According to PBE, Hg_In (next to 9 Al, 4 Cu and 2 In) in Al1 Cu1 In1 (Amm2) (8.33% Hg) has a near-Fermi-level density of states (DOS, window half-width ≈ 0.4 eV) of 0.338 states/eV per atom. At the LDA level, Al1 Li3 Mo2 O6 (C2/m) shows a volume per atom of 8.5 A^3/atom. At the PBE level, N_O (next to 3 Cd and 1 Sn) in inverse spinel Cd₂SnO₄ (Imma) (1 in 16) shows a ΔE_sub of 4.46 eV. According to PET-OMat-S (machine-learned potential), Ga2 Sc1 Zr1 (Pmmm) has a heat of formation of -0.54 eV per atom. At the PBEsol level, the (100) surface of Si3CGe2 (Imm2) (7.2 Å film) shows an average distance from each atom to its closest neighbor of 2.028 Å, a z_max − z_min of the slab's atomic positions of 6.118 Å and a minimum nearest-neighbour distance of 1.797 Å. According to LDA, the (110) surface of Ag1 In1 Ti2 (P4mm) (7.0 Å film) has a calculated bandgap energy of 0.00 eV. At the r²SCAN level, Ga2Al3Sb5 (Imm2) shows an a-axis length of 4.363 Å, a cell length b of 21.80 Å and a unit-cell parameter c of 6.158 Å. At the PW91 level, the (010) surface of Bi1 Li2 Lu1 S4 (C2/m) (9.6 Å film) shows a calculated direct band gap of 1.292 eV.